Computed values

* VNi (#11), +1.6% uniaxial strain along [010]: r2SCAN lowest optical phonon at the zone centre (negative if imaginary) 131.6 cm⁻¹